Simulation summary

Task: estimate the r2SCAN meta-GGA result for RhCoCaAs2 [I-4m2, #119].
Answer: mean Bader charge (Ca) 1.42 e, mean Bader charge (Co) 0.17 e, mean Bader charge (Rh) -0.51 e and mean Bader charge (As) -0.54 e

Q: What does r2SCAN meta-GGA give for BaCeAs2O8 [P-3, #147]?
A: The mean Bader charge (Ba) is 1.70 e, the mean Bader charge (Ce) is 2.53 e, the mean Bader charge (As) is 2.82 e and the mean Bader charge (O) is -1.23 e.

Q: What does r2SCAN+rVV10 give for C12H24MgO2 [P-1]?
A: The mean Bader charge (Mg) is 1.67 e, the mean Bader charge (H) is 0.00 e, the mean Bader charge (C) is 0.06 e and the mean Bader charge (O) is -1.17 e.

Task: estimate the r2SCAN+U result for Fe2WO6 [Pnnm].
Answer: mean Bader charge (Fe) 1.96 e, mean Bader charge (W) 3.22 e and mean Bader charge (O) -1.19 e

Q: What does r2SCAN meta-GGA give for Yb3B5O12 [Pmna, #53]?
A: The mean Bader charge (Yb) is 2.20 e, the mean Bader charge (B) is 2.43 e and the mean Bader charge (O) is -1.56 e.

Q: What does r2SCAN meta-GGA give for SnIn4CuS8 [R3m, #160]?
A: The mean Bader charge (Cu) is 0.59 e, the mean Bader charge (In) is 1.41 e, the mean Bader charge (Sn) is 1.39 e and the mean Bader charge (S) is -0.95 e.

Task: estimate the r2SCAN meta-GGA result for SrLa3Ru [Cmmm].
Answer: mean Bader charge (Sr) 0.84 e, mean Bader charge (La) 0.40 e and mean Bader charge (Ru) -2.03 e

Q: What does r2SCAN+rVV10 give for AgRe4O8F13 [C2]?
A: The mean Bader charge (Ag) is 0.90 e, the mean Bader charge (Re) is 3.20 e, the mean Bader charge (O) is -0.70 e and the mean Bader charge (F) is -0.63 e.

Task: estimate the r2SCAN+rVV10 result for Ba4SiI4 [C2/m, #12].
Answer: mean Bader charge (Ba) 1.34 e, mean Bader charge (Si) -2.17 e and mean Bader charge (I) -0.80 e

Q: What does r2SCAN+rVV10 give for GdCsTeSe [P63mc, #186]?
A: The mean Bader charge (Cs) is 0.76 e, the mean Bader charge (Gd) is 1.82 e, the mean Bader charge (Te) is -1.24 e and the mean Bader charge (Se) is -1.34 e.

Q: What does r2SCAN meta-GGA give for Cr4TiHf [F-43m, #216]?
A: The mean Bader charge (Hf) is 1.25 e, the mean Bader charge (Ti) is 1.28 e and the mean Bader charge (Cr) is -0.63 e.

Q: What does r2SCAN meta-GGA give for PdFeSc4 [C2/c, #15]?
A: The mean Bader charge (Sc) is 1.25 e, the mean Bader charge (Fe) is -2.39 e and the mean Bader charge (Pd) is -2.61 e.

Q: What does r2SCAN meta-GGA give for Ca5In2Si2 [Cmce]?
A: The mean Bader charge (Ca) is 1.32 e, the mean Bader charge (In) is -1.43 e and the mean Bader charge (Si) is -1.86 e.

Q: What does r2SCAN+rVV10 give for C4H10N4O6 [P21/c]?
A: The mean Bader charge (C) is 1.90 e, the mean Bader charge (H) is 0.53 e, the mean Bader charge (O) is -1.26 e and the mean Bader charge (N) is -1.33 e.

Task: estimate the r2SCAN meta-GGA result for Ca2Zn2Ga [Immm].
Answer: mean Bader charge (Ca) 1.31 e, mean Bader charge (Zn) -0.79 e and mean Bader charge (Ga) -1.05 e

Task: estimate the r2SCAN meta-GGA result for Cu5Pt2Pd [I4/mmm, #139].
Answer: mean Bader charge (Pd) -0.24 e, mean Bader charge (Pt) -0.56 e and mean Bader charge (Cu) 0.27 e